Calculated properties

bare C54 TiSi2(001) surface, reaction Ru(EtCp)(NC4H4) → Ru(EtCp)* + NC4H4* (Ru(EtCp)(NC4H4) = (ethylcyclopentadienyl)(pyrrolyl)ruthenium), 1.57 nm² supercell by RPBE//r²SCAN+rVV10 (remark: r2SCAN+rVV10 missed its lab check on barriers; a higher saddle may lie on the way; the slab has a lower form) → ΔE‡ relative to the separated reactants -1.72 eV
Si27C18O45H54 model of porous organosilicate glass (SiCOH) with two methyls for every three silicon atoms, reaction Si-O + HCl → Si-Cl + H-O of one molecule with one Si-O bond, mean of representative bonds, n = 3 by r²SCAN on r²SCAN+rVV10 geometries (remark: barely checked against measurements; the glass is a bond-switching model; probably about 0.2 eV too low, to judge by coupled cluster on molecules) → saddle-point energy (isolated molecule + pristine glass taken as zero) 1.40 eV, E_act with respect to the molecule's most favorable state next to the bond 1.64 eV
a-SiO2 with a surface OH coverage of 4.1 per nm², reaction O-H* + RuO4 → O-RuO3(OH)* at a full inhibitor layer of butylphosphonic acid (bound by BuPO3H2 + OH* → PC4H10O3* + H2O; 3.4 per nm²), less one molecule per cell,, 1.45 nm² supercell by r²SCAN+rVV10 (remark: not checked against measurements; an unconfirmed saddle; one patch of a glass that a learned potential made; the slab has a lower form) → ΔE‡ relative to the separated reactants 0.82 eV, activation energy Ea referenced to the adsorbed state 1.47 eV, shift of the transition-state energy by the inhibitor, inhibited less uninhibited surface, each at its best site 0.18 eV
a-TiO2 with a surface OH coverage of 4.1 per nm², reaction O-H* + Ru(tmm)(CO)3 → O-Ru(CO)3(tmm·H)* (Ru(tmm)(CO)3 = tricarbonyl(trimethylenemethane)ruthenium) at a full inhibitor layer of acetylacetone (enol) (bound by Hacac + OH* → C5H7O2* + H2O; 2.0 per nm²), less one molecule per cell,, 1.46 nm² supercell by rev-vdW-DF2//r²SCAN+rVV10 (remark: not checked against measurements; one patch of a glass that a learned potential made) → ΔE‡ relative to the separated reactants 0.47 eV, activation energy Ea referenced to the adsorbed state 1.09 eV, shift of the transition-state energy by the inhibitor, inhibited less uninhibited surface, each at its best site 0.12 eV, reaction energy with the products still adsorbed, referenced to the separated reactants -0.32 eV